IrAsTe(0 0 1) slab (P2₁3), film thickness 12.3 Å by GGA-PBEsol => surface energy 1.26 J/m2
A15 Nb₃Pt by MS-B86bl => density of electronic states g(E) within roughly 0.4 eV on either side of the Fermi level 1.084 states/eV per atom
Co3Ga2Ge2 (Immm) by GGA-PBEsol => formation energy -0.27 eV atom⁻¹
SrSe₂ (C2/c), phosphorus substitutional on selenium (P(Se)), sublattice concentration 1/16 by HSE => calculated largest energy gap near the Fermi level 1.188 eV, calculated highest occupied to lowest unoccupied eigenvalue gap 1.188 eV, total spin moment ms of the cell 1 μ_B, max. atomic spin moment ms 0.316 μ_B
ZrTa₂SiC₄(112̄0) slab (P3m1), film thickness 6.7 Å by GGA-PBEsol => conduction band minimum below the vacuum level 3.68 eV
Hf₂ZrTi₅N₈ (R3m), carbon substitutional on nitrogen (C(N)) (site 2 of 8), 4.17% C doping by r²SCAN => density of electronic states g(E) within roughly 0.4 eV on either side of the Fermi level 0.371 states/eV per atom
TaSi₂ (P3₁12), bismuth substitutional on tantalum (Bi(Ta)), sublattice concentration 1/9 by r²SCAN => lattice parameter a 4.823 Å, lattice constant c 6.717 Å, mean distance between the dopant and its 10 nearest neighbours 2.888 Å, lattice volume change on a per-atom basis 4.365 %
VAl₅ (P6₃22) by MACE-MPA-0 (machine-learned potential) => formation energy -0.15 eV atom⁻¹
Ba7Al4Ge9 (Fmm2), Sn substituting for Al (4-fold site), 1 in 8 by GGA-PBEsol => density of electronic states g(E) within roughly 0.4 eV on either side of the Fermi level 0.342 states/eV per atom
Sc₂As(1 0 0) slab (P4/nmm), film thickness 11.8 Å by GGA-PBEsol => surface energy 1.34 J/m2
Ba₃As(112̄0) slab (R3̄m), film thickness 6.9 Å by MS-PBEl => work function φ 2.24 eV
Ru2CoAl2 (I4/mmm), (001) surface, 14.0 Å film by HSE => work function φ 3.28 eV
Ta2MoGa (P4/mmm) by HSE (remark: doubtful: it includes the strain energy of another functional's geometry) => formation energy -0.25 eV atom⁻¹
TaZn8 (I4/mmm), (100) surface, 8.2 Å film by r²SCAN => work function φ 4.22 eV
GeSi₈C₃ (Pmm2), neutral silicon monovacancy (V(Si)) (site 2 of 5), simulation box of 48 atoms by GFN1-xTB (tight binding) => density of electronic states g(E) within roughly 0.4 eV on either side of the Fermi level 0.238 states/eV per atom
Be₃CuSe₂Te₂ (C2) by GGA-PBEsol => V/N 20.0 Å3/atom